First-principles data

According to PBEsol, Ti₄HfMnN₅ [P4/nmm, #129] has a formation energy of -1.70 eV per atom.

At the r2SCAN level, ZnHfSr₂ [P4/mmm, #123] shows a volume of 36.1 Å³ per atom.

According to r2SCAN, In2IrO5 [C2/c] has a magnetic moment of 0.00 μB per atom.

According to r²SCAN+DMFT at 600 K with a fixed double counting, paramagnetic, ReMnC [P63mc] (double counting: fixed, bands: r2scan, kelvin: 600) has a paramagnet's gap by DMFT of 0.0 eV and a mass enhancement by DMFT of 1.21.